DFT results

| crystal | space group | case | functional | remark | substitution energy [eV] |
|---|---|---|---|---|---|
| cubic NiPdSb | F-43m | Si substitutional on Sb, substitution level 1/8 | TPSS | doubtful: it includes the strain energy of another functional's geometry | 0.5 |